Computed values

| Compound | Space group | System | Functional | Remark | ¹⁷O isotropic hyperfine coupling constant [MHz] | Anisotropic ¹⁷O hyperfine coupling constant b (A∥ = a + 2b) [MHz] | CQ(¹⁷O) [MHz] | Spin density integrated over the atom's Voronoi cell [electrons] |
|---|---|---|---|---|---|---|---|---|
| HfZrO4 | Pc | W on Hf's site next to interstitial O, polar orthorhombic phase, Hf and Zr in alternate (001) planes, charge -1, spin 1/2, about C1 symmetry, nucleus: O with 1 W at 1.85 Å and 2 Zr at 2.30 to 2.38 Å, part of the defect, 1.85 Å from the atom with the most spin | PBEsol on HSE06 geometries | - | 2.22 | 1.77 | 3.15 | 0.003 |
| alpha-Al2O3 | R-3c | Ge on Al's site next to Zr on Al's site, charge +1, spin 1/2, about C3 symmetry, nucleus: O with 1 Ge at 1.82 Å and 3 Al at 1.88 to 2.06 Å, 1.82 Å from the atom with the most spin, mean of 3 alike | PBEsol on HSE06 geometries | this charge is never the stable one | -52.6 | -8.98 | -3.82 | 0.054 |
| ferroelectric orthorhombic HfO2 | - | complex formed by Hf-site Y and Hf-site Ta, charge -1, spin 1/2, about C1 symmetry, nucleus: O with 1 Ta at 2.05 Å and 2 Hf at 2.12 to 2.15 Å, 2.05 Å from the atom with the most spin | PBEsol on HSE06 geometries | the electron may be partly the host's own | 4.07 | -3.64 | 2.34 | 0.043 |